Computed values

## HfTa₂O₇ (No. 14)
r2SCAN+rVV10 results
heat of formation: -3.34 eV atom⁻¹

## CdGa₆GeAs₈ (No. 44)
r2SCAN+rVV10 results
heat of formation: -0.32 eV atom⁻¹

## GeIrO3 (P-1)
r2SCAN meta-GGA results
heat of formation: -1.29 eV atom⁻¹

## Mn2Pd4As (P-4m2)
r2SCAN meta-GGA results
heat of formation: -0.37 eV atom⁻¹

## gamma-Fe2SiO4 (Fd-3m)
r2SCAN+U results
heat of formation: -2.19 eV atom⁻¹
experiment: formation enthalpy = -1471.5 kJ/mol (γ, spinel, 298 K, evaluated from phase equilibrium and calorimetric data)

## PtGaSi₂ (No. 164)
r2SCAN meta-GGA results
heat of formation: -0.29 eV atom⁻¹

## TiWN₃ (No. 12)
r2SCAN meta-GGA results
heat of formation: -1.00 eV atom⁻¹

## thallium gallium diselenide (No. 12)
r2SCAN+rVV10 results
heat of formation: -0.62 eV atom⁻¹

## Ti2SiN4 (C2/m)
r2SCAN meta-GGA results
heat of formation: -1.45 eV atom⁻¹

## As2TeS2 (Cmc21)
optB86b-vdW results
heat of formation: -0.06 eV atom⁻¹

## Sr2VO4F (P21/c)
r2SCAN meta-GGA results
heat of formation: -3.34 eV atom⁻¹

## ordered Sc₀.₆In₀.₄N (No. 164)
r2SCAN meta-GGA results
heat of formation: -1.27 eV atom⁻¹

## TiRuO₄ (No. 113)
r2SCAN meta-GGA results
heat of formation: -2.22 eV atom⁻¹

## NiIn₂Te₄ (No. 164)
r2SCAN+rVV10 results
heat of formation: -0.31 eV atom⁻¹

## Ba₃Zn₃Bi₄ (No. 52)
r2SCAN meta-GGA results
heat of formation: -0.65 eV atom⁻¹

## Hf2TaMoMn5 (R-3m)
r2SCAN meta-GGA results
heat of formation: -0.10 eV atom⁻¹

## Li3Sc4Cu4BeGa3 (R3m)
r2SCAN meta-GGA results
heat of formation: -0.33 eV atom⁻¹

## scandium(III) telluride (No. 70)
r2SCAN meta-GGA results
heat of formation: -1.44 eV atom⁻¹

## Nb₂VN₃ (No. 164)
r2SCAN meta-GGA results
heat of formation: -1.30 eV atom⁻¹

## Ba3O2(O2) (C2/m)
r2SCAN meta-GGA results
heat of formation: -2.46 eV atom⁻¹

## B27 hafnium monoboride
r2SCAN meta-GGA results
heat of formation: -0.79 eV atom⁻¹
experiment: HfB (phase not stated): formation enthalpy = -47 kcal/mol (298 K)

## Nb2SiO5 (P-1)
r2SCAN meta-GGA results
heat of formation: -2.73 eV atom⁻¹

## LiCuTe (P4/nmm)
r2SCAN+rVV10 results
heat of formation: -0.51 eV atom⁻¹

## MnFeGe₂ (No. 4)
r2SCAN meta-GGA results
heat of formation: 0.02 eV atom⁻¹

## Mn₅ZnN₂ (No. 65)
r2SCAN meta-GGA results
heat of formation: -0.41 eV atom⁻¹

## CsCuF₄ (No. 15)
r2SCAN+U results
heat of formation: -2.13 eV atom⁻¹

## RbTiTe₂ (No. 166)
r2SCAN+rVV10 results
heat of formation: -1.02 eV atom⁻¹

## Ta₂WSi (No. 133)
r2SCAN meta-GGA results
heat of formation: -0.38 eV atom⁻¹

## CaRhAl (No. 62)
r2SCAN meta-GGA results
heat of formation: -0.70 eV atom⁻¹

## 2H-silicon carbide (No. 186)
r2SCAN meta-GGA results
heat of formation: -0.29 eV atom⁻¹
experiment: SiC (β, cubic, F-43m): formation enthalpy = -65.3 kJ/mol (298 K)

## Bi5Fe7O18 (C2)
r2SCAN meta-GGA results
heat of formation: -1.47 eV atom⁻¹

## LaNbO (No. 129)
r2SCAN meta-GGA results
heat of formation: -1.89 eV atom⁻¹